Calculated properties

Task: estimate the transition-state theory on HSE06-D3(BJ)//r²SCAN+rVV10 result for the reaction N-H* + MoO2(acac)2 → N-MoO2(acac)* + Hacac (MoO2(acac)2 = bis(acetylacetonato)dioxomolybdenum) on a-Si3N4 slab terminated by NH2 (4.3 nm⁻²) and NH (4.3 nm⁻²) (surface cell area 2.33 nm², p = 10 Pa) (remark: r2SCAN+rVV10 missed its lab check on sticking probabilities; a lower path may exist; its edge-sharing tetrahedra may be unusually reactive; one patch of a glass that a learned potential made; the slab has a lower form).
Answer: Arrhenius activation energy of the surface reaction starting from the adsorbed state at 250 °C 0.56 eV, log10 of the surface reaction rate constant relative to the adsorbed state, k in s⁻¹, T = 250 °C 7.2, log10 of the reverse rate constant in s⁻¹ at 250 °C 9.7 and log10 of the reactive sticking probability at 250 °C -0.4

Task: estimate the transition-state theory on r²SCAN+rVV10 result for the reaction CoCp2 → C10H9Co* + H* (by C-H scission; CoCp2 = bis(cyclopentadienyl)cobalt) on clean Ru(0001) surface (surface cell area 1.01 nm², p = 10 Pa) (remark: this method missed its lab check on sticking probabilities).
Answer: Arrhenius activation energy of the surface reaction starting from the adsorbed state at 250 °C 0.22 eV, log10 of the prefactor of the reaction from the adsorbed state in s⁻¹ at 250 °C 12.2, log10 of the surface reaction rate constant relative to the adsorbed state, k in s⁻¹, T = 250 °C 10.0, log10 of the reverse rate constant in s⁻¹ at 250 °C 5.2 and log10 of the reactive sticking probability at 250 °C 0.0

Task: estimate the transition-state theory on r²SCAN+rVV10 result for the reaction [C2H3O2]* + MoCl5 → Cl* + [C2H3O2]MoCl4 at a full inhibitor layer of acetic acid (bound by AcOH + OH* → C2H3O2* + H2O; 3.4 per nm²) on a-SiO2 (4.1 OH/nm²) (surface cell area 1.45 nm², p = 10 Pa) (remark: not checked against measurements; from a constrained structure, not a true saddle; one patch of a glass that a learned potential made; the slab has a lower form; with estimated vibrations).
Answer: Arrhenius activation energy of the surface reaction starting from the adsorbed state at 400 °C 1.83 eV, log10 of the prefactor of the reaction from the adsorbed state in s⁻¹ at 400 °C 13.2, log10 of the surface reaction rate constant relative to the adsorbed state, k in s⁻¹, T = 400 °C -0.5, log10 of the reverse rate constant in s⁻¹ at 400 °C 1.4 and log10 of the reactive sticking probability at 400 °C -9.7

Task: estimate the transition-state theory on rev-vdW-DF2//r²SCAN+rVV10 result for the reaction O-H* + HfCpCl3 → O-Hf(C5H5)Cl2* + HCl (HfCpCl3 = trichloro(cyclopentadienyl)hafnium) on a-Al2O3 (7.2 OH/nm²) (surface cell area 1.11 nm², p = 10 Pa) (remark: this method missed its lab check on sticking probabilities; a higher saddle may lie on the way; a lower path may exist; includes a surface proton's move; one patch of a glass that a learned potential made; other bonds change too; the slab has a lower form; with estimated vibrations).
Answer: Arrhenius activation energy of the surface reaction starting from the adsorbed state at 250 °C 0.68 eV and log10 of the surface reaction rate constant relative to the adsorbed state, k in s⁻¹, T = 250 °C 7.0

Task: estimate the transition-state theory on optB88-vdW//r²SCAN+rVV10 result for the reaction Hf(OtBu)4 → C16H35HfO4* + H* (by C-H scission; Hf(OtBu)4 = tetrakis(tert-butoxo)hafnium) at a full inhibitor layer of butanethiol (bound by BuSH → C4H9* + S* + ½ H2; 2.7 per nm²) on clean W(110) surface (surface cell area 1.48 nm², p = 10 Pa) (remark: not checked against measurements; an unconfirmed saddle; the inhibitors move aside, over an unknown barrier; with estimated vibrations).
Answer: Arrhenius activation energy of the surface reaction starting from the adsorbed state at 250 °C 1.48 eV, log10 of the surface reaction rate constant relative to the adsorbed state, k in s⁻¹, T = 250 °C -4.5, log10 of the reverse rate constant in s⁻¹ at 250 °C 4.9 and log10 of the reactive sticking probability at 250 °C -14.0

Task: estimate the transition-state theory on ωB97M-V//r²SCAN+rVV10 result for the reaction Ru(tmm)(CO)3 → Ru(tmm)(CO)2* + CO (Ru(tmm)(CO)3 = tricarbonyl(trimethylenemethane)ruthenium) at a full inhibitor layer of (dimethylamino)trimethylsilane (bound by SiMe3(NMe2) + H* → SiC3H9* + C2H7N; 2.5 per nm²) on a-HfO2 (6.7 OH/nm²) (surface cell area 1.19 nm², p = 10 Pa) (remark: not checked against measurements; a higher saddle may lie on the way; an unconfirmed saddle; one patch of a glass that a learned potential made; with estimated vibrations).
Answer: Arrhenius activation energy of the surface reaction starting from the adsorbed state at 250 °C 2.94 eV, log10 of the surface reaction rate constant relative to the adsorbed state, k in s⁻¹, T = 250 °C -15.1, log10 of the reverse rate constant in s⁻¹ at 250 °C 4.1 and log10 of the reactive sticking probability at 250 °C -25.9

Task: estimate the transition-state theory on r²SCAN+rVV10 result for the reaction HfCl4 → HfCl3* + Cl* at a full inhibitor layer of hexafluoroacetylacetone (enol) (bound by Hhfac → C5HO2F6* + ½ H2; 2.7 per nm²), less one molecule per cell, on clean Cu(111) surface (surface cell area 1.48 nm², p = 10 Pa) (remark: not checked against measurements; the inhibitors move aside, over an unknown barrier; with estimated vibrations).
Answer: Arrhenius activation energy of the surface reaction starting from the adsorbed state at 250 °C 0.27 eV, log10 of the prefactor of the reaction from the adsorbed state in s⁻¹ at 250 °C 13.1, log10 of the surface reaction rate constant relative to the adsorbed state, k in s⁻¹, T = 250 °C 10.5, log10 of the reverse rate constant in s⁻¹ at 250 °C 10.9 and log10 of the site-normalized forward reaction rate in s⁻¹ at 250 °C, treating the reaction as irreversible 4.1